DFT results

compound; symmetry; system; theory; remark; E_vac − E_CBM [eV]
Pb4CdTe5; C2/m, monoclinic; (100) facet, slab thickness = 11.6 Å; vdW-DF; -; 3.87
BaReF6; R-3m, rhombohedral; (11-20) facet, slab thickness = 7.5 Å; r2SCAN+rVV10; -; 3.53
Ga2SnTe; I-42d, tetragonal; (110) facet, slab thickness = 10.9 Å; DFT-LDA; -; 4.14
Fr2TaOCl5; I4mm, tetragonal; (100) facet, slab thickness = 7.1 Å; SOGGA; -; 3.63
YClBr2; C2/m, monoclinic; free-standing 2D crystal, 5-layer slab; HISS; -; 3.09
Sr5SnSe6; C2/m; (010) surface, 13.1 Å film; r2SCAN meta-GGA; -; 1.49
In4AlAs3Sb2; R3m, rhombohedral; (11-20) facet, slab thickness = 8.7 Å; HSE06 hybrid DFT; -; 3.71
TiGeO4; P21/c, monoclinic; (001) facet, slab thickness = 7.4 Å; DFT (PBEsol); -; 4.81
Mg2CdHgSe4; P3m1, trigonal; (11-20) facet, slab thickness = 10.7 Å; HSE06 hybrid DFT; -; 4.00
CoAs2O6; P-31m, trigonal; (11-20) facet, slab thickness = 7.2 Å; HISS; not the ground state; 4.75
Fr2NaAsBr6; Fm-3m, cubic; (110) facet, slab thickness = 15.6 Å; DFT (PBEsol); -; 3.59
W4MoS6Te4; -; P_S defect (site 2 of 6) in a sheet, 1 in every 18 substituted; DFT (PBEsol); doubtful; 4.80
KLi2AsBr6; R-3, rhombohedral; (11-20) facet, slab thickness = 13.4 Å; r2SCAN meta-GGA; -; 3.98
Sn2PtS5Se; Cm, monoclinic; free-standing 2D crystal, 2-layer slab; HISS; doubtful; 4.49
SrPdF6; R-3m, rhombohedral; (11-20) facet, slab thickness = 14.5 Å; WC; -; 6.50
BaZrN2; -; (100) film, about 10 Å thick, with Ca for the outermost Ba; vdW-DF3-opt2; -; 2.29
CsHgFCl2; P21/m, monoclinic; (010) facet, slab thickness = 9.0 Å; DFT (PBEsol); doubtful: the cells may differ in a second way, such as a distortion that only some of them made, so their differences needn't come from the stated change; 3.50
Y2CS; P63/mmc; (11-20) surface, 5.5 Å film; r2SCAN+rVV10; -; 2.91
MgAu2F8; C2/m; sheet, 2 layers; r2SCAN+rVV10; -; 6.13
Ge2Si10H3; -; free-standing 2D crystal; DFT-LDA; -; 3.97
AgAuAl2O4; P-6m2, hexagonal; (11-20) facet, slab thickness = 7.2 Å; HSE12s; -; 3.24
RbLiBr2; Immm; (100) surface, 10.7 Å film; optB88-vdW; -; 2.34
GdCuOSe; P4/nmm, tetragonal; (100) facet, slab thickness = 7.8 Å; DFT (PBEsol); -; 2.95
CsTlF2; C2/m; (001) surface, 10.8 Å film; r2SCAN meta-GGA; -; 1.52